Computed values

crystal & case & theory & remark & result \\
\hline
amorphous indium gallium zinc oxide with an atomic ratio of In:Ga:Zn = 1:2:1 & O atom (bonded to 1 In and 2 Ga; 3.99 Å from the defect) at interstitial H (charge -1; as a hydroxyl; nearest metals Ga at 2.3 Å, In at 2.5 Å, Ga at 2.6 Å, In at 2.8 Å and Ga at 2.9 Å) & LAK on r²SCAN geometries & such values missed their lab check; a learned potential made the glass; it may ionize in a larger cell; metals trap two of the electrons, and in HSE06 such forms are almost never as stable as charge +1; includes a lasting rearrangement of the glass & quadrupole coupling C_Q of ¹⁷O 3.86 MHz \\
zinc(II) oxide (ZnO) & Mg-H pair (Mg_Zn–Hᵢ), charge +1, Cs symmetry, atom: the defect's H, with 1 O as neighbours & r2SCAN meta-GGA & - & distance H···O (to the nearest acceptor that the O-H faces) 2.59 Å; distance O···O (to the nearest acceptor that the O-H faces) 3.4 Å; angle O-H···O (to the nearest acceptor that the O-H faces) 141 degrees \\
gaseous GeH2Br & name: bromogermyl radical & ωB97X-D3(BJ) & - & Ge-H distance (center to ligand) 1.541 Å; Ge-Br distance 2.298 Å; Br-Ge-H angle 107 degrees; H-Ge-H angle 112 degrees \\
H-terminated Si(100)-(2×1) (one H per dimer atom) & C atom (in C6H18N3Zr; bonded to 3 H and N; one of 6 alike) of the adsorbed product of the step Si-H* + Zr(NMe2)4 → Si-Zr(NMe2)3* + HNMe2, coverage 0.85 per nm² & r²SCAN ΔSCF on r²SCAN+rVV10 geometries & not checked against measurements; the product may have lower forms & core-level C 1s binding-energy shift (relative to C bonded to 3 H and N in gaseous Zr(NMe2)4) -0.02 eV; initial-state part of the C 1s shift (relative to C bonded to 3 H and N in gaseous Zr(NMe2)4) 0.97 eV; final-state (screening) part of the C 1s shift (relative to C bonded to 3 H and N in gaseous Zr(NMe2)4) -0.99 eV \\